DFT results

Q: What does r²SCAN give for LaYBiSc3O9 (space group Cm)?
A: The avg. distance from Y to its 7 NNs is 2.351 Å and the avg. distance from Bi to its 7 NNs is 2.461 Å.